| Compound | Symmetry | System | Method | Remark | Calculated smallest direct gap [eV] | measured |
|---|---|---|---|---|---|---|
| rutile GeO<sub>2</sub> | P4<sub>2</sub>/mnm, No. 136 | (100) in-plane biaxial strain of +1% | HSE06@PBE | - | 2.773 | unstrained GeO2 (rutile, P42/mnm): optical gap 5.35 eV (direct-allowed transition) |
| orthorhombic ordered Mg<sub>0.625</sub>Cd<sub>0.375</sub>S | P222, No. 16 | uniaxially strained by +1% along [100] | HSE06@PBE | - | 3.394 | - |
| Ge4SSe3 | Pm | at 1 GPa | GLLB-SC | - | 1.524 | - |
| In8Se5S3 | P3m1 | +1.5% shear strain between [1-100] and [11-20] | BLYP+D3 | - | 0.446 | - |
| GeSi3 | C2/m | -1.5% uniaxial strain along [100] | DFT (PBE) | - | 0.810 | - |
| rhombohedral AsSbSTe<sub>2</sub> | R3m, No. 160 | under 3 GPa | GW (G0W0 from PBE) | doubtful: the step to a band edge, which was taken from another method's bands, may not hold here | 0.202 | - |
| tetragonal SnSi<sub>2</sub>C<sub>3</sub> | I-4m2, No. 119 | +2.4% (001) biaxial strain, out-of-plane dimension fixed | DFT (PBEsol) | - | 1.613 | - |
| In3GaS6 | R3 | -1.5% biaxial strain in the (0001) plane | HSEsol | - | 1.531 | - |